DFT results

Ge2Si3C2 [Cm] was studied in DFT-LDA, where its density of electronic states g(E) within roughly 0.4 eV on either side of the Fermi level equals 0.142 states/eV per atom.